Task: estimate the ωB97X-D3(BJ) result for gaseous Sn(SH) (name: (sulfanyl)tin).
Answer: energy of zero-point vibrations 0.230 eV

Q: What does transition-state theory on rev-vdW-DF2//r2SCAN+rVV10 give for the reaction SiMe2(C2H4CF3)(NMe2) → SiMe2(C2H4CF3)* + NMe2* (SiMe2(C2H4CF3)(NMe2) = (dimethylamino)dimethyl(3,3,3-trifluoropropyl)silane) on amorphous Al2O3 with 7.2 OH per nm² (1.11 nm² cell, gas at 10 Pa) (remark: this method missed its lab check on sticking probabilities; crowded by its periodic images; one patch of a glass that a learned potential made; other bonds change too; the product can fall back, so it assumes a further step that takes 1 s; the slab has a lower form; with estimated vibrations)?
A: The log10 of the net rate per site in s⁻¹ at 150 °C, ignoring competing reactions is -22.4, the log10 of the net rate per site in s⁻¹ at 250 °C, ignoring competing reactions is -21.6, the log10 of the net rate per site in s⁻¹ at 350 °C, ignoring competing reactions is -21.2 and the log10 of the net rate per site in s⁻¹ at 450 °C, ignoring competing reactions is -20.8.

Task: estimate the DFT-r2SCAN result for a C-on-Si substitution next to a C-on-Si substitution in beta-trisilicon tetranitride (charge -2, Cs symmetry, local vibrational mode: the 2nd highest of 3 found about its light atoms, in a phonon gap) (remark: further local modes may be missing).
Answer: KE(N)/KE(mode) for N at 1.50 Å from defect C (higher ratio of 2 such atoms) 0.15, kinetic energy distribution (KED) fraction for the more weakly contributing of 2 N atoms located 1.50 Å from the defect C 0.15, fraction of the mode's kinetic energy on one of the two C atoms of the defect 0.11, proportion of the vibrational mode's kinetic energy carried by the other atom of the defect's C pair 0.11, KE(N)/KE(mode) for N at 1.47 Å from defect C (higher ratio of 2 such atoms) 0.10 and kinetic energy distribution (KED) fraction for the more weakly contributing of 2 N atoms located 1.47 Å from the defect C 0.09

Task: estimate the DFT-r2SCAN result for gallium- and lanthanum-codoped wurtzite AlN, with 12.5% and 12.5% of cation sites occupied, respectively (stress-free, one quasi-random Al36Ga6La6N48 cell, single domain) (remark: the same calculation in r2SCAN+rVV10 missed its lab check).
Answer: d33 6.4 pm/V, d31 -2.7 pm/V, d15 -6.2 pm/V and thin-film piezoelectric coefficient d33,f along c, substrate-clamped 4.57 pm/V

Q: What does LAK on r2SCAN geometries give for a Ga atom (bonded to 4 O at 1.82 to 1.87 Å) (the 2nd highest in coupling of 3 such) in a-In-Ga-O (cation ratio In:Ga = 1:1) (defect-free, quenched sample 4) (remark: such values missed their lab check; a learned potential made the glass)?
A: The ⁷¹Ga NMR quadrupolar coupling parameter C_Q is 16.1 MHz.

Q: What does r2SCAN with HSE06 band edges give for the Pd interstitial in diamond-cubic germanium (with the pure elements as reservoirs) (remark: an unsure finite-size correction; a lower state may be missing; not checked against measurements)?
A: The defect formation energy E^f for a mid-gap Fermi level is 1.19 eV and the ground-state defect charge for EF − EV = Eg/2 is 0.00 e.

Q: What does DFT-HSE06 give for C on O's site next to C on O's site in beta-Ga2O3 (C2/m) (charge -1, spin 1/2, on the O site with 3 Ga at a mean 1.87 Å and the O site with 3 Ga at a mean 1.87 Å, about C2h symmetry, nucleus: O with 3 Ga at 1.85 to 1.94 Å, 3.39 Å from the atom with the most spin, mean of 4 alike)?
A: The ¹⁷O A_iso is -2.13 MHz, the oxygen-17 anisotropic hyperfine constant b, defined by A∥ = a + 2b is -1.41 MHz, the electric quadrupole interaction constant eQV_zz/h of O-17 is 5.31 MHz, the quadrupolar asymmetry parameter ηQ is 0.40, the atomic spin population (Voronoi partitioning) is 0.007 electrons and the p-orbital spin population in the atom's PAW sphere is 0.005 electrons.

Task: estimate the ωB97M-V/SMD//B3LYP-D4 result for peracetic acid oxidation of the Ge-H bond of the germanium model cluster GeH(GeH3)(OH)-H in water (3 further explicit waters, etchant at 1 mol/L, one-step oxidation) (remark: this method missed its lab check; the change with temperature is unreliable; B3LYP-D4 and ωB97M-V disagree, so the saddle may be misplaced; probably too high, as this functional overestimates saddles with a long O-O bond; ωB97M-V's barriers for Ge and SiGe are far above those from measured etch rates).
Answer: Gibbs free energy of activation ΔG‡ at 80 °C for the greatest climb from the reactants or any previously reached minimum 133.6 kJ/mol and log10 of the reaction rate per bond in 1/s from the Eyring equation at 80 °C with 1 M etchant -6.9